{"compound": "GeSiO4", "space_group": "Cmmm", "system": "+1% uniaxial strain along [010]", "method": "optB88-vdW", "remark": "without LO-TO splitting", "highest zone-center phonon [cm-1]": 842}
{"compound": "ordered Mg0.2Cd0.8O", "space_group": "Cm, No. 8", "system": "at 5 GPa", "method": "PBEsol", "longest distance from Mg to its first shell of neighbours [Å]": 1.972, "change in volume [%]": -4.183}
{"compound": "ordered Ge0.5SiSn0.5C", "space_group": "Imm2, No. 44", "system": "at 6 GPa", "method": "PET-OMAD-S (machine-learned potential)", "volume [Å³/atom]": 14.4}
{"compound": "AlTi4Si3", "space_group": "Pm, No. 6", "system": "-1.6% (010) biaxial strain", "method": "MACE-MPA-0 (machine-learned potential)", "energy relative to the unstrained cell [meV/atom]": 6.069, "mean in-plane stress, positive in tension [GPa]": -4.117}